First-principles data

Formula & Symmetry & Case & Theory & Remark & Result & experiment \\
\hline
CrI3 & - & sheet & PBE & - & largest single-site spin moment (m$_{max}$) 2.781 Bohr magnetons & - \\
Pb$_{2}$AlBiO$_{6}$ & Fm-3m, cubic & under 12 GPa pressure & r2SCAN & - & electron effective mass m* 0.29 m_0 & - \\
ordered In$_{0.5}$Al$_{0.5}$N & R3m, rhombohedral & - & r2SCAN & - & calculated electronic band gap 1.32 eV & In0.5Al0.5N (alloy, wurtzite, P63mc): optical gap = 2.56 eV (film, sputtered on sapphire, degenerate n-type 10^20-10^21 cm-3, Burstein-Moss shifted) \\
MnAu$_{2}$ & I4/mmm, tetragonal & +1.5% equibiaxial strain in (001) & PBEsol & - & magnetic moment per atom 1.32 μB/atom & unstrained MnAu2 (I4/mmm): saturation moment per atom = 1.16 μB (in a saturating field, field-induced ferromagnetic state, above 20 kOe) \\
CdHgZnTe$_{3}$ & P3m1, trigonal & - & PET-MAD-S 1.6 (machine-learned potential) & - & ΔE$_{f}$ -0.44 eV per atom & - \\
Pb2ZrTiO6 & P4mm & - & GW (G₀W₀@PBE) & - & calculated smallest valence-to-conduction band gap at the same k-point 3.606 eV & - \\
Mg$_{4}$SSe$_{2}$Te & P3m1, trigonal & - & PET-MAD-S 1.6 (machine-learned potential) & - & compression modulus 46 GPa & - \\
W$_{3}$SnS$_{5}$Se$_{3}$ & P3m1, trigonal & uniaxial [11-20] strain of -1.5% & PBE+D3(BJ) & - & mean strain normal to the load axis 0.342 % & - \\
Zr$_{4}$C$_{3}$ & R-3m, rhombohedral & - & PBEsol & - & average volume per atom 14.6 A^3/atom & - \\
In3AlO6 & R3 & +1.6% biaxial strain in the (0001) plane & LDA & - & average in-plane normal stress (+ tensile, − compressive) 6.051 GPa & - \\
Ba$_{2}$Sb$_{2}$O$_{5}$ & P2$_{1}$/c, monoclinic & -1% equibiaxial strain in (001) & PBE & - & calculated electronic band gap 1.85 eV & - \\
TiHfSi & P6$_{3}$/mmc, hexagonal & - & PET-OMAD-S (machine-learned potential) & without LO-TO splitting & top zone-centre optical mode 348 cm-1 & - \\
ordered W$_{0.25}$Mo$_{0.75}$Te$_{2}$ & Pmm2, orthorhombic & +1.6% equibiaxial strain in (010) & LDA & doubtful & electron effective mass m* 0.55 m_0 & - \\
Pb$_{2}$TeSeO$_{6}$ & Pm, monoclinic & - & PBEsol & - & hole effective mass (harmonic mean over directions) 1.120 m_0 & - \\
TaNbMo & P3m1 & on the lattice of TaWMo & optB88-vdW & - & electronic density of states near the Fermi level (within about 0.2 eV) 0.858 states/eV per atom; mean magnitude of the group velocity on the Fermi surface 5.200 10⁵ m/s & - \\
ordered AlP$_{0.5}$Sb$_{0.5}$ & P-4m2, tetragonal & uniaxial [100] strain of -2.4% & PBE+D3 & - & average volume per atom 24.4 A^3/atom & - \\
SiO$_{2}$ & I4$_{1}$/amd, tetragonal & +3% equibiaxial strain in (100) & PBEsol & - & energy relative to the unstrained structure 21.51 meV per atom; average in-plane normal stress (+ tensile, − compressive) 12.89 GPa & - \\
IrCoNiAl3 & P4mm & - & PBEsol & - & ρλ figure of merit for basal-plane transport 11.94 10⁻¹⁶ Ω m²; ρλ figure of merit for c-axis transport 14.55 10⁻¹⁶ Ω m² & - \\
stannite-type Cu$_{2}$ZnSnSe$_{4}$ & - & +1.6% equibiaxial strain in (001) & PET-MAD-S 1.6 (machine-learned potential) & - & energy relative to the unstrained structure 2.466 meV per atom; average in-plane normal stress (+ tensile, − compressive) 1.053 GPa & - \\
Mg3Zn5O8 & P3m1 & P3m1 order with 38% unlike pairs & rigid-ion Morse (force field) & - & energy difference ΔE with respect to the P3m1 arrangement having 25% dissimilar-atom pairs -0.115 meV per atom & - \\
Ni$_{3}$Ag$_{3}$Sn$_{2}$ & P-4m2, tetragonal & - & PBE & - & lattice parameter a 4.323 angstrom; c-axis lattice parameter 6.828 angstrom; ρ 9.592 g/cm³; mean nearest-neighbour distance 2.708 angstrom; shortest Ag–neighbor distance in the first coordination shell 2.712 angstrom; longest Ag bond length in the first coordination shell 3.414 angstrom & - \\
WMo3S8 & Pmm2 & +1.6% biaxial strain in the (001) plane & HSE06@PBE & - & calculated electronic band gap 1.37 eV & - \\
Ga$_{2}$AlAsSb$_{2}$ & Imm2, orthorhombic & - & SevenNet-0 (machine-learned potential) & - & average volume per atom 27.8 A^3/atom & - \\
Li$_{2}$PdIn & F-43m, cubic & - & PBE & - & ρ 5.935 g/cm³; mean nearest-neighbour distance 2.775 angstrom; lattice parameter a 6.408 angstrom; average distance from the In site to its 8 nearest neighbors 2.775 angstrom & - \\
ordered Cs$_{0.5}$Na$_{0.5}$F & R-3m, rhombohedral & - & PBEsol & - & compression modulus 32 GPa & - \\
InAs & - & -3% equibiaxial strain in (001) & PBEsol & doubtful: the smearing may have much effect on the result & min. optical phonon freq. at Γ (imag. as negative) 214.1 cm-1 & - \\
FeCoPdAu & Pmmm & on the lattice of FeCoPdNi & revPBE & - & magnetic moment per atom 1.20 μB/atom & - \\
TiPtS$_{2}$Se$_{2}$ & P2/m, monoclinic & lattice parameters set to SnPtS$_{2}$Se$_{2}$ values & PBE+D3(BJ) & - & calculated electronic band gap 0.00 eV & - \\
cubic VC & - & under 15 GPa pressure & optB88-vdW & without LO-TO splitting & top zone-centre optical mode 581 cm-1 & - \\
CdNiS$_{2}$ & Fd-3m, cubic & - & r2SCAN & - & compression modulus 103 GPa & - \\
AgGaO$_{2}$ & R-3m, rhombohedral & lattice parameters set to AgInO$_{2}$ values & HSE06 & - & calculated smallest valence-to-conduction band gap at the same k-point 2.547 eV & unstrained AgGaO2 (β, cristobalite structure, Pna21): band gap = 2.18 eV \\
ordered ZnS$_{0.5}$Se$_{0.5}$ & P3m1, trigonal & - & PBE & - & calculated electronic band gap 1.40 eV & - \\